DFT results

PBEsol run on monoclinic ordered Zr0.5Ti0.5Cu (space group Cm), Ag_Ti (6-fold site), with 25% silver finished: lattice constant a = 6.188 Å, unit cell dimension b = 8.277 Å, unit-cell edge length c = 4.912 Å, ⟨dNN⟩ (dopant site, 6-fold coordination) = 2.709 Å, ΔV_atom/V_atom = -0.003 %
PBEsol run on monoclinic ordered Cs0.5K0.5Cl (space group P21/m) finished: calculated largest Eg near the Fermi energy = 4.565 eV, calculated energy gap between occupied and unoccupied states = 4.565 eV